compound	symmetry	functional	remark	energy of mixing ΔE_mix (reference states: InSb and InP, both in space group F-43m) [meV per atom]
tetragonal In3SbP2	I-4m2, tetragonal	PET-OMat-S (machine-learned potential)	doubtful: the cell and its end members may not have kept one structure	39.82